Y4Rh2Co2BC (I4/mmm), -1% uniaxial strain along [001] / GGA-PBEsol / mean ε_trans: 0.231 %
PtPdLa2Ge2N2 (No. 115), -1.6% uniaxial strain along [110] / r²SCAN / mean ε_trans: 0.498 %
ordered Sn1.5GeSi0.5N4 (No. 160), +0.5% uniaxial strain along [1-100] / HSE / mean ε_trans: -0.105 %
HfSn2SSe5 (P3m1), +0.75% uniaxial strain along [1-100] / HSE06+D3 / mean ε_trans: -0.185 %
WHf2S2Se4 (No. 156), +1.2% uniaxial strain along [1-100] / rev-vdW-DF2 / mean ε_trans: -0.283 %
δ′-NbN (No. 194), +3% uniaxial strain along [11-20] / r²SCAN / mean ε_trans: -0.702 %
Z phase (CrNbN), +0.5% uniaxial strain along [110] / r²SCAN / mean ε_trans: -0.095 %
AlGa2B2P5 (No. 160), +1% uniaxial strain along [0001] / r²SCAN / mean ε_trans: -0.188 %
GaSc2F9 (No. 164), -3.6% uniaxial strain along [0001] / HSE / mean ε_trans: 1.438 %
Sb2Se2Te (No. 166), -2% uniaxial strain along [0001] / HSE06+D3 / mean ε_trans: 0.324 %
SrBa2I6 (No. 189), +1.6% uniaxial strain along [11-20] / HSE / mean ε_trans: -0.580 %
Rh5HfY4 (No. 123), +1.5% uniaxial strain along [001] / r²SCAN / mean ε_trans: -0.405 %
CrMo2W2N5 (No. 156), +0.75% uniaxial strain along [0001] / r²SCAN / mean ε_trans: -0.181 %
Cu3AgPb2Te6 (P1), +3% uniaxial strain along [001] / r²SCAN / mean ε_trans: -1.049 %
TiSiC2 (No. 186), +1.5% uniaxial strain along [11-20] / r²SCAN / mean ε_trans: -0.350 %
BeCuSe2 (No. 122), +0.5% uniaxial strain along [110] / r²SCAN / mean ε_trans: -0.174 %